DFT results

With DFT (r2SCAN), we obtain for a Ga atom (bonded to 4 O; 3.80 Å from the defect) at an O vacancy (charge 0; the missing O was bonded to 2 Ga; nearest metals Ga at 1.4 Å, Ga at 1.6 Å, Ga at 2.7 Å, Ga at 3.6 Å and Ga at 3.6 Å) in amorphous form of Ga2O3 (remark: such values missed their lab check; a learned potential made the glass) a quadrupole coupling C_Q of ⁷¹Ga of -18.9 MHz and a field-gradient asymmetry η of 0.54.

With HSE06-D3(BJ)//r2SCAN+rVV10, we obtain for the ligand transfer Cl* + HI → I* + HCl, which hands I to a top Mg atom (originally bonded to 5 Cl) on (10-14) MgCl2 surface (cell area 1.56 nm²) (remark: r2SCAN+rVV10 missed its lab check on barriers; a lower path may exist; the saddle may be that of another motion) an activation barrier (from the adsorbed state) of 0.82 eV, a transition-state energy (relative to the separated reactants) of 0.43 eV and a reverse barrier (from the adsorbed products) of 0.22 eV.

Calculations on the reaction Co(acac)2* → Co(acac)* + acac* on Si-terminated CoSi2(111) precovered with 2.7 N(CH3)2 per nm² (1.49 nm² cell, acac: acetylacetonate) with harmonic transition-state theory on RPBE//rev-vdW-DF2 (remark: may be too fast, as any rise to the separated fragments isn't counted) yield a log10 of the reaction probability per collision from the gas (300 °C, if the layer doesn't block it) of -17.0.

Calculations on a Si atom (in SiH2; bonded to 2 H, and to O and Si of the surface) of reacted SiH2 (turned into H3OSi (with OH from the slab, on Si)) on Si(100)-(2×1) slab with one OH at the same end of every dimer in a row and one H at the opposite end (surface coverage 0.85 nm⁻²) with r2SCAN+rVV10 (remark: the surface is metastable, as it has a lower form; other products may be lower) yield a bond length Si-H of 1.49 Å, a bond length Si-O (to the surface) of 1.63 Å, a bond length Si-Si (to the surface) of 2.34 Å and a height above the adsorbate-free surface's top heavy atom of 0.6 Å.

Calculations on vacancy-assisted tantalum migration in orthorhombic titanium disilicide (Cmcm) (on the Ti site, paired with a V_Ti, axes a < c < b, rich limits from the pure elements or spontaneous vacancy formation, competing phases ignored) with DFT (r2SCAN) (remark: this method missed its lab check; an upper bound; diffusion in real samples may be far faster) yield an activation energy of diffusion with equilibrium vacancies (Ti-rich) of 8.04 eV and an activation energy of diffusion with equilibrium vacancies (Si-rich) of 6.62 eV.

Calculations on a wurtzite-phase Zn0.67Mg0.33O (0001) layer between two grounded C-terminated TaC (111) contacts (thickness = 8 cation planes, lower-concentration cation in ordered zigzag chains, misfit strain applied to the rock-salt TaC electrodes, abrupt interfaces and a single domain assumed) with r2SCAN+rVV10 (remark: not checked against measurements; a band edge is near the Fermi level in r2SCAN+rVV10, so carriers may spill into the film) yield an out-of-plane polarization in the film's middle as a share of the bulk's of 106 %.

With transition-state theory on PBEsol with r2SCAN+rVV10's prefactor, we obtain for a single Au adatom at an A step (with a square microfacet) of Mg(0001) (remark: the same calculation in r2SCAN+rVV10 missed its lab check on barriers; the adatom is metastable, as it's lower once it enters or rearranges the surface; the prefactor is assumed, and may be tenfold off; only a scale, as the barrier is under 3 kT) a rate per path of descending the step by exchange (25 °C) of 7.9e+11 s⁻¹, a rate per path of descending the step by exchange (100 °C) of 8e+11 s⁻¹, a rate per path of descending the step by exchange (250 °C) of 8.2e+11 s⁻¹ and a rate per path of descending the step by exchange (400 °C) of 8.2e+11 s⁻¹.

Calculations on an O atom (neighbours In at 2.15 Å (which has 5 O), In at 2.19 Å (5 O), In at 2.23 Å (5 O), In at 2.62 Å (5 O); 1.94 Å from the defect) at an O vacancy (charge 0; the missing O was bonded to 4 In; nearest metals In at 2.0 Å, In at 2.1 Å, In at 2.3 Å, In at 2.4 Å and In at 3.5 Å) in amorphous In-Zn mixed oxide with a molar In-to-Zn ratio of 5:1 (broadened by 1 eV, energy scale aligned to the experimental peak of ZnO) with r2SCAN with a full core hole (remark: such values missed their lab check; a learned potential made the glass; it may ionize in a larger cell) yield an onset of the O K-edge absorption (where the cross-section reaches 0.25 Mb) of 530.88 eV, a centroid of the O K-edge absorption (over 528 to 548 eV) of 537.72 eV, a peak energy of the O K-edge absorption (1st of 2 peaks) of 532.9 eV and a peak energy of the O K-edge absorption (2nd of 2 peaks) of 538.1 eV.

Calculations on an In atom (bonded to 6 O at 2.07 to 2.23 Å) (the lower in coupling of 2 such) in amorphous multicomponent oxide with In, Ga and Zn cations in a mole ratio of 2:1:1 (defect-free, melt-quenched sample 8) with HSE06 on r2SCAN geometries (remark: such values missed their lab check, which had only other elements; a learned potential made the glass) yield a quadrupole coupling C_Q of ¹¹⁵In of -158 MHz.

With HISS, we obtain for an O vacancy near the interface of SiO2 on the polar faces of Al0.25Ga0.75N (5.9 Å into the amorphous SiO2 from interface 1, the metal face, (0001), of Al0.25Ga0.75N against SiO2, total charge 0, reaction: among the atoms of Si-Si + H2, a step that breaks H-H and forms Si-H and Si-H) (remark: one path at one site in one model; a more direct path may be much lower; may include a change elsewhere in the stack; not checked against measurements) an energy of the transition state relative to the neutral site alone and H2 in the gas of 1.80 eV.

Calculations on the band of the rock of NH2 bonded to Al and Hf (one mode per cell) at the reacting site after the step N-H* + HfCl4 → N-HfCl3* + HCl on (NH2 + H)/AlN(10-10) at full coverage (one NH2 atop each surface Al, one H atop each surface N) (simulation cell of 0.9 nm²) with HSE06-D3(BJ) (remark: the product may have lower forms; less sure, as it couples to atoms that were held) yield a harmonic wavenumber of 591 cm-1.

Calculations on vacancy-assisted calcium migration in orthorhombic dinickel silicide (Pnma) (Ni sublattice, paired with V_Ni, lattice parameters b < a < c) with DFT (r2SCAN) yield a Bader charge of Ca (at the transition state) of 1.20 e, a magnetic moment of Ca (at the transition state) of 0 μB, a relaxation volume (at the transition state) of 17.1 Å³, a shortest Ca-Si distance (at the transition state) of 2.59 Å and a shortest Ca-Ni distance (at the transition state) of 2.62 Å.